1. Cu₂ZnSnSeTe₃ [Cm], +3% biaxial strain parallel to (001): r²SCAN near-Fermi-level density of states (DOS, window half-width ≈ 0.2 eV) 0.060 states/eV per atom, energy relative to the unstrained structure 9.466 meV per atom, avg. in-plane stress (+ = tension) 1.793 GPa
2. TiCoAl [I4mm], uniaxial [001] strain of -0.5%: r2SCAN+rVV10 near-Fermi-level density of states (DOS, window half-width ≈ 0.2 eV) 0.919 states/eV per atom, ⟨v_F⟩ 2.209 10⁵ m/s, direction-averaged Drude plasma frequency 3.388 eV, bare in-plane plasma frequency ω_p,ab 3.293 eV, Drude ħω_p (c-axis component) 3.570 eV, orientation-averaged ρλ product 12.87 10⁻¹⁶ Ω m²
3. YScGa [P4/nmm], on the lattice of YScSn: r²SCAN near-Fermi-level density of states (DOS, window half-width ≈ 0.2 eV) 1.159 states/eV per atom, direction-averaged Drude plasma frequency 2.258 eV, bare in-plane plasma frequency ω_p,ab 2.458 eV, Drude ħω_p (c-axis component) 1.792 eV, orientation-averaged ρλ product 22.12 10⁻¹⁶ Ω m², ρλ figure of merit for basal-plane transport 19.18 10⁻¹⁶ Ω m²
4. Mg₂GaAl₂ [P2/m]: vdW-DF-cx near-Fermi-level density of states (DOS, window half-width ≈ 0.2 eV) 0.391 states/eV per atom
5. β-MoNi₄, (001) plane strained biaxially by +3%, remaining dimensions unchanged: GGA-PBEsol near-Fermi-level density of states (DOS, window half-width ≈ 0.2 eV) 1.084 states/eV per atom, energy relative to the unstrained structure 31.37 meV per atom, avg. in-plane stress (+ = tension) 13.85 GPa
6. RuNiIr [I4mm]: r²SCAN near-Fermi-level density of states (DOS, window half-width ≈ 0.2 eV) 1.235 states/eV per atom, ⟨v_F⟩ 3.825 10⁵ m/s, direction-averaged Drude plasma frequency 6.990 eV, bare in-plane plasma frequency ω_p,ab 7.403 eV, Drude ħω_p (c-axis component) 6.079 eV, orientation-averaged ρλ product 4.861 10⁻¹⁶ Ω m²
7. Pt₅SiAs [P4/mmm]: DFT-LDA near-Fermi-level density of states (DOS, window half-width ≈ 0.2 eV) 0.559 states/eV per atom
8. SrYSi [P4/nmm]: HISS+SOC near-Fermi-level density of states (DOS, window half-width ≈ 0.2 eV) 0.835 states/eV per atom
9. VCu₃ [I4/mmm], in the VNi₃ lattice: DFT-LDA near-Fermi-level density of states (DOS, window half-width ≈ 0.2 eV) 1.058 states/eV per atom, ⟨v_F⟩ 2.034 10⁵ m/s, max. atomic spin moment m_s 0.000 μ_B
10. ZrWS4 [P-6m2]: BEEF-vdW near-Fermi-level density of states (DOS, window half-width ≈ 0.2 eV) 0.314 states/eV per atom
11. MgZr₃P [Pm3̄m]: GGA-PBEsol near-Fermi-level density of states (DOS, window half-width ≈ 0.2 eV) 0.665 states/eV per atom, polycrystalline shear modulus in the Voigt-Reuss-Hill approximation 54.05 GPa, Young's modulus (Voigt–Reuss–Hill average) 137.5 GPa, single-crystal elastic constant C11 247.5 GPa, single-crystal elastic constant C12 27.00 GPa, single-crystal elastic constant C44 32.06 GPa
12. Ru₂Cu [I4/mmm]: WC near-Fermi-level density of states (DOS, window half-width ≈ 0.2 eV) 0.738 states/eV per atom, ⟨v_F⟩ 5.039 10⁵ m/s
13. Sc₃Se₂S [Immm]: BLYP near-Fermi-level density of states (DOS, window half-width ≈ 0.2 eV) 0.565 states/eV per atom
14. AlB2-type ScB2 [P6/mmm], +1.6% biaxial strain in the (0001) plane: GGA-PBEsol near-Fermi-level density of states (DOS, window half-width ≈ 0.2 eV) 0.304 states/eV per atom, ⟨v_F⟩ 6.045 10⁵ m/s, energy relative to the unstrained structure 8.076 meV per atom, avg. in-plane stress (+ = tension) 8.144 GPa
15. BaRuCuGe₂ [I4̄m2]: GGA-PBEsol near-Fermi-level density of states (DOS, window half-width ≈ 0.2 eV) 0.605 states/eV per atom, polycrystalline shear modulus in the Voigt-Reuss-Hill approximation 31.19 GPa, Young's modulus (Voigt–Reuss–Hill average) 80.84 GPa, single-crystal elastic constant C11 114.1 GPa, single-crystal elastic constant C12 43.86 GPa, single-crystal elastic constant C13 56.71 GPa
16. CaNiGa2 [Cmcm], on the lattice of CaZnGa2: r²SCAN near-Fermi-level density of states (DOS, window half-width ≈ 0.2 eV) 0.502 states/eV per atom